| Compound | Symmetry | Theory | Remark | Alloy formation enthalpy from the Imm2 parent compounds SnGeSi2O8 and SnGeHf2O8 [meV/atom] |
|---|---|---|---|---|
| SnGeHfSiO8 | No. 44 | HSE06 | doubtful: it includes the strain energy of another functional's geometry | 40.30 |